Calculated properties

Sc3GaAl2N6 (P-3m1, #164) / PBEsol / long-wavelength refractive index (mean over directions) 2.882
anti-CdI2-type Ti2O / PBEsol / density of states within about 0.2 eV of the Fermi level 0.363 states/eV per atom / mean Fermi velocity 3.699 10⁵ m/s
LuZnGa2 (P4/mmm, #123) / WC / formation energy -0.5 eV per atom
Y3Ru2Cd (P4/mmm, #123) / PET-OMat-S (machine-learned potential) / shear modulus (Hill average) 30.09 GPa / Young's modulus (Hill average) 79.47 GPa / elastic constant C11 153.8 GPa / elastic constant C12 55.18 GPa / elastic constant C13 44.68 GPa / elastic constant C33 92.05 GPa
In2NSb (R3m, #160) / PBEsol / Drude plasma energy (mean over directions) 4.120 eV / Drude plasma energy (in the basal plane) 4.527 eV / resistivity times mean free path, ρλ (mean over directions) 19.14 10⁻¹⁶ Ω m² / resistivity times mean free path, ρλ (in the basal plane) 16.71 10⁻¹⁶ Ω m²
InB3N4 (Cm, #8) / r2SCAN / formation energy -0.6 eV per atom
Hg2PCl2 (C2/m, #12) / r2SCAN / formation energy -0.6 eV per atom
LuAu4Sn (P6/mmm) / LDA / density of states within about 0.2 eV of the Fermi level 0.418 states/eV per atom
Hf2Se3Te (P3m1, #156), uniaxially strained by -0.75% along [1-100] / SOGGA / density of states within about 0.2 eV of the Fermi level 0.198 states/eV per atom
TaAgAl (I4mm) / SOGGA / resistivity times mean free path, ρλ (in the basal plane) 14.98 10⁻¹⁶ Ω m² / resistivity times mean free path, ρλ (along c) 14.83 10⁻¹⁶ Ω m²
Cd2Al2Se5 (P-3m1, #164), in the unit cell of Mg2Al2Se5 / r2SCAN+D3(BJ) / calculated smallest direct gap 1.259 eV
Si2Se3S (P2_1, #4) / LDA / volume 24 Å³ per atom
chalcopyrite BeSiN2 (I-42d, #122) / PET-MAD-S 1.6 (machine-learned potential) / formation energy -1.4 eV per atom
stannite Cu2CdGeSe4 (I-42m) / r2SCAN / volume 23 Å³ per atom
BaCu2HfTe4 (I222, #23) / PBEsol / volume 31 Å³ per atom
ScTa5 (Cmmm, #65) / vdW-DF-cx / calculated band gap 0.0 eV